Computed values

the Boltzmann equation for a metal (r²SCAN, scaled by Ziman's formula, with PBEsol's spin-orbit correction) gives Cs3In6Sb2As4 (#71) (spin-orbit: if heavy) a Ziman resistivity ρ_e-ph at T = 77 K (r²SCAN plus SOC correction, if any) of 11.29 μΩ·cm.
r²SCAN, from the optical spectrum gives Li4CuZnSi2 (I-42d) a Drude plasma frequency of 5.39 eV.